Computed values

Compound	Symmetry	Case	Theory	Remark	Result
dissociative attachment (e + CI → C + I⁻, gas phase)	-	-	ωB97M-V//ωB97X-D3(BJ)	not checked against measurements	E_th (thermochemical, 0 K) -0.37 eV
LaF3(0001)	-	reaction La* + 3 F* + Hacac(g) → La vacancy + LaF2(acac)(g) + HF(g) at a top La atom (originally bonded to 9 F), 1.33 nm² cell	r2SCAN+rVV10	this method missed its lab check on which materials etch	energy change of the overall reaction per etched atom 5.90 eV
replacement of H₂O by F⁻ in aqueous [FeF₅(H₂O)]²⁻ to form [FeF₆]³⁻	-	-	r2SCAN-D4/SMD//B3LYP-D4 with 12 explicit outer waters	the same calculation in ωB97M-V/SMD missed its lab check; the method's mean absolute error on like measurements is 1.9 log units	lg K for complex formation at 25 °C -2.5
a-SiO₂ (4.1 Si-CH₃/nm²)	-	P atom (in a molecule with no bond to the surface; bonded to 3 O and C) of intact adsorbed BuPO3H2, coverage 0.69 per nm²	HSE06 ΔSCF on r2SCAN+rVV10 geometries	its lab check passed, but had no case like this; one small patch, and a learned potential made the glass	P 2p3/2 XPS binding energy referred to the vacuum level of the surface before adsorption and calibrated to a single measured peak 138.07 eV
Rh₂Si	Pnma	(001) facet, outer planes as cut: Rh/Si/Rh/Rh at depths of 0.0/0.7/0.9/2.0 Å, axes: 5.5 × 3.9 × 7.4 Å	RPBE//rev-vdW-DF2	not checked against measurements	E_surf 1.8 J m⁻²
[TeO(OH)₂(H₂O)] in water	-	seesaw, singlet	ωB97M-V/SMD//B3LYP-D4 with no outer waters	-	Te partial atomic charge (IAO) 2.05 e; mean IAO partial charge on the OH ligands -0.50 e; IAO-derived charge on the oxo (=O) ligand -1.12 e; net charge of the inner-sphere water molecule in the intrinsic atomic orbital basis 0.07 e; IAO charge on the most positive H 0.423 e
pristine Si(001)(2×1)	-	band of the Ge-H stretch of GeH bonded to Ge and two Si (one mode per cell) at the reacting site after the step PH3(g) → PH2* + H* (at the two atoms of one dimer (bare Ge and bare Ge)), 2.4 nm² cell	r2SCAN+rVV10	not checked against measurements; this method's intensities are noisy on Si and Ge, and weak ones by twofold or more; the product may have lower forms	IR intensity per cell from the dynamic dipole normal to the surface 19 km/mol
α-ZrSb₂	-	r2SCAN structure, axes c < a < b	PBEsol	-	ballistic conductance per unit area across the (001) plane 0.0977 ×10¹⁵ S/m²; ballistic conductance per unit area across the (100) plane 0.0724 ×10¹⁵ S/m²; ballistic conductance per unit area across the (010) plane 0.128 ×10¹⁵ S/m²; ballistic conductance per unit area across the (110) plane 0.0916 ×10¹⁵ S/m²; ballistic conductance per unit area across the (101) plane 0.0967 ×10¹⁵ S/m²; ballistic conductance per unit area across the (011) plane 0.100 ×10¹⁵ S/m²
amorphous In-Zn oxide (In:Zn = 1:3)	-	Zn atom (bonded to 4 O; 3.86 Å from the defect) at interstitial H (charge -1; as a hydroxyl; nearest metals Zn at 2.4 Å, Zn at 2.5 Å, Zn at 2.6 Å, Zn at 2.6 Å and Zn at 2.7 Å)	LAK on r2SCAN geometries	such values missed their lab check; a learned potential made the glass; it may ionize in a larger cell; metals trap two of the electrons, and in HSE06 such forms are almost never as stable as charge +1	⁶⁷Zn quadrupolar coupling constant C_Q 26.9 MHz
In₂Sr₄N	I4₁/amd	r2SCAN structure	LAK + Boltzmann transport with a constant mean free path	the same calculation in r2SCAN missed its lab check; so anisotropic that a polycrystal's value can lie far from the mean	apparent carrier conc. n_Hall at 295 K (from magnitude of avg. R_H) 0.396 ×10²² cm⁻³; μ_H(295 K) per nm of mean free path 3.98 cm²/(V s)
amorphous MgSiO3	-	reaction Si-O + H2O → Si-OH + H-O of one molecule with one Si-O bond, at one 1.55 Å bond picked for a low transition state, with the attacked Si bonded to 4 O, and the leaving O to 1 Si and 1 Mg at an angle of 151° to the bond	r2SCAN on r2SCAN+rVV10 geometries	barely checked against measurements; a learned potential made the glass; other bonds change too; probably about 0.2 eV too low, to judge by coupled cluster on molecules; the search is unsure in glasses with a metal; the attacked bond doesn't fully break	energy of the transition state with respect to the separated reactants (free molecule and glass) 0.13 eV
bare RuAl(110) surface	-	Si atom (in C5H16NSi2; bonded to N and 3 C) of reacted SiMe3(NHSiMe3) (split into C5H16NSi2 (on Ru) and CH3 (on Ru)), coverage 1.00 per nm²	PBEsol ΔSCF on r2SCAN+rVV10 geometries	its lab check passed, but had no case like this; other products may be lower	binding energy of the Si 2p3/2 photoemission line (zero at the Fermi level, calibrated using one measured line) 100.77 eV
Si–N bond-breaking reaction of SiF₃-N(SiH₃)₂ (a cluster representing silicon nitride) with HF and HCl in water	-	3 further explicit waters, etchant at 1 mol/L, its parts already together, associative path	LC-ωPBE-D3(BJ)/SMD//B3LYP-D4	this method missed its lab check; the change with temperature is unreliable; ωB97M-V's Si-N barriers are far below those from measured etch rates	log10 of the Eyring rate constant per bond (s⁻¹) at 80 °C and 1 M preassociated etchant 4.5
α-Ge	-	interstitial Fe (Feᵢ)	HSE06	this charge state isn't settled	shortest Fe–Ge bond length, q = +1 2.51 angstrom
the gas-phase ion-pair formation e⁻ + ClNO → NCl⁺ + O⁻ + e⁻	-	-	PBE0-D3(BJ)//ωB97X-D3(BJ)	not checked against measurements	E_th (thermochemical, 0 K) 14.82 eV
wurtzite AlN	P6₃mc	B–vacancy defect pair (BAl–VN), charge -1, atom: B with 2 N at 1.54 to 1.55 Å and 2 Al at 2.30 to 2.38 Å, part of the defect	PBEsol ΔSCF on r2SCAN geometries	such values missed their lab check, which had only other elements	B 1s XPS chemical shift vs. B on the Al site (q = 0) -2.28 eV
Kr + Os system (two neutral atoms in free space)	-	lowest electronic state found, relative to the separate atoms	scalar-relativistic Hartree-Fock	not checked against measurements	E_int at R = 0.35 Å 9316.8 eV; E_int at R = 0.4 Å 6401.7 eV; E_int at R = 0.45 Å 4519.3 eV; E_int at R = 0.5 Å 3221.6 eV; E_int at R = 0.6 Å 1690.9 eV; E_int at R = 0.7 Å 961.6 eV
near-interface Si dangling bond (back bonds: 2 Si, 1 O) in HfO₂ on Si(001)	-	0.6 Å into the Si from interface 2, the lower (001) face of Si against HfO2, total charge 0, reaction: Si-H → bare Si + H in a nearby bond	r2SCAN + transition-state theory with a kT/h prefactor	one path at one site in one model; the same calculation in HSE06 missed its lab check	order of magnitude, log10(k/s⁻¹), of the forward rate with zero-point vibrational energy correction at 125 °C -19.2; order of magnitude, log10(k/s⁻¹), of the forward rate with zero-point vibrational energy correction at 400 °C -5.8; log10 of the ZPE-corrected reverse rate constant in s⁻¹ at 125 °C 7.5; log10 of the ZPE-corrected reverse rate constant in s⁻¹ at 400 °C 9.9
the aqueous oxidation of the Si-Ge bond of SiH2(GeH3)-GeH3 (a cluster model of SiGe) by H2O2 with HF	-	3 further explicit waters, etchant at 1 mol/L, its parts already together, one-step oxidation	PBE0-D3(BJ)/SMD//B3LYP-D4	this method missed its lab check; the change with temperature is unreliable; ωB97M-V's barriers for Ge and SiGe are far above those from measured etch rates	log10 of the Eyring rate constant per bond (s⁻¹) at 80 °C and 1 M preassociated etchant -5.3
gas-phase dissociative ionization e⁻ + tBuCOOH → (CH3)3CCO2 + H⁺ + 2 e⁻	-	parent molecule: pivalic acid	B2GP-PLYP-D3(BJ)//ωB97X-D3(BJ)	this method's mean absolute error is over its lab check's limit	E_th (thermochemical, 0 K) 18.09 eV
dissociation of adsorbed CH₂CN into adsorbed CH₂ and CN on the Si-terminated TaSi₂(101̄2) surface	-	-	rev-vdW-DF2	the surface itself rearranges	d(C–C) at the saddle point for the bond being cleaved 1.95 angstrom; absolute value of the transition-state imaginary frequency, frozen slab 173 cm⁻¹; transition-state net Bader charge of the adsorbate -2.18 e; ΔZPE‡ (forward) -0.06 eV
SiO2 on Si(001) under 1.5% biaxial tension	-	O atom (bonded to 1 H at 1.04 Å and 2 Si at 1.73 Å; bonded to the added H; 4.2 Å into the amorphous SiO2 from the interface) at interstitial H (charge +1; 4.7 Å into the amorphous SiO2 from the interface) in a stack	HSE06	one small model of the interface	ground-state O partial charge from intrinsic atomic orbitals -0.79 e
non-crystalline Si₃N₄ with 4.3 surface NH₂ and 4.3 surface NH per square nanometer	-	reaction Hhfac → C5HO2F6* + H* (Hhfac = hexafluoroacetylacetone (enol)), 1.16 nm² cell	ωB97M-V//r2SCAN+rVV10	not checked against measurements; its edge-sharing tetrahedra may be unusually reactive; one patch of a glass that a learned potential made; the slab has a lower form	reaction energy with the products still adsorbed, referenced to the separated reactants -1.45 eV
polar o-phase (Pca21) ZrO₂ (001) film with 6 layers of metal ions and vacuum on both sides	-	polar axis c, at +3% biaxial strain, bare, faces named by its polarization as cut	r2SCAN+rVV10	not checked against measurements; the film left that phase as it relaxed, and what it became depends on the search	average metal–oxygen bond distance for O bonded to 2 cations at the negatively poled surface 1.98 angstrom; mean net atomic charge from Bader analysis for oxygen bonded to 2 cations on the face at the negative end of the polarisation -1.21 e; average metal–oxygen bond distance for O bonded to 4 cations at the negatively poled surface 2.27 angstrom; mean net atomic charge from Bader analysis for oxygen bonded to 4 cations on the face at the negative end of the polarisation -1.39 e